Simulation summary

With r²SCAN, we obtain for VNiSi2 in P21 a theoretical density of 5.67 g/cm^3, an energy above the convex hull of competing phases of 129 meV atom⁻¹, a cohesive energy Ec of 5.06 eV per atom and a Fermi-level density of states of 0.61 per eV per atom. With r²SCAN, we obtain for Ag2Cd in Cmcm (without spin polarization) a ΔEf of -0.1 eV per atom. With r2SCAN+rVV10, we obtain for SnGeO in P63mc a volume of 26 A^3/atom. With r²SCAN, we obtain for CaTaWC in Cmcm a theoretical density of 8.89 g/cm^3, an energy above the convex hull of competing phases of 78 meV atom⁻¹, a cohesive energy Ec of 6.68 eV per atom and a Fermi-level density of states of 0.43 per eV per atom. Calculations on ZrTaV2Se6 in P21/m with r2SCAN+rVV10 yield a theoretical density of 6.79 g/cm^3, a cohesive energy Ec of 5.14 eV per atom and a Fermi-level density of states of 0.266 per eV per atom. Calculations on ScTa3 in P4/nmm with r²SCAN yield a largest local moment of 0.68 μB, a saturation magnetization of 0.01 T, a magnitude of the spin polarization at the Fermi level of 0.00 % and an energy change from FM to the most stable non-FM ordering of -8 meV per magnetic atom. With r2SCAN+rVV10, we obtain for Cu2Ga2TaSe5 in Cm a net spin moment of 0.0 Bohr magnetons per atom. With r2SCAN+rVV10, we obtain for NiSb2Te5 in I4/mmm a net spin moment of 0.0 Bohr magnetons per atom.